DFT results

- ZnCdSe₂ [I-42d]: DFT (LDA) shear modulus (Hill average) 21.19 GPa, Young's modulus (Hill average) 57.12 GPa, elastic constant C11 81.39 GPa, elastic constant C12 54.72 GPa, elastic constant C13 53.44 GPa
- PtTe [R-3m], under biaxial strain of +2% in the (0001) plane: r²SCAN+rVV10 density of states within about 0.2 eV of the Fermi level 0.471 states/eV per atom, mean Fermi velocity 8.252 10⁵ m/s